DFT results

Formula; Theory; Remark; Result
grain-boundary diffusion of In along the (112̄1)[11̄00] symmetric tilt boundary of hcp Ru; PBEsol; the same calculation in r2SCAN missed its lab check; "total activation energy for diffusion along [11̄00] 3.42 eV; total activation energy for diffusion along [112̄6̄] 3.42 eV; activation energy difference relative to bulk diffusion, along the easiest direction -1.63 eV; Qgb − Qv + E_seg (minimum over directions, E_seg < 0 for segregation) -2.19 eV"
Zr impurity diffusion in bulk bcc-Mo; RPBE; the same calculation in r2SCAN missed its lab check; activation enthalpy of diffusion, including any defect formation enthalpy 3.89 eV
migration of Ag atoms through the bulk rhodium lattice; r²SCAN; this method missed its lab check; activation enthalpy of diffusion, including any defect formation enthalpy 3.45 eV
W diffusion along the Σ3(111)[11̄0] symmetric tilt GB in fcc Ir; r²SCAN; this method missed its lab check; "total activation energy for diffusion along [11̄0] 4.10 eV; total activation energy for diffusion along [112̄] 4.10 eV; activation energy difference relative to bulk diffusion, along the easiest direction -0.77 eV; Qgb − Qv + E_seg (minimum over directions, E_seg < 0 for segregation) -0.85 eV"
migration of Hf atoms through the bulk copper lattice; RPBE; the same calculation in r2SCAN missed its lab check; activation enthalpy of diffusion, including any defect formation enthalpy 1.45 eV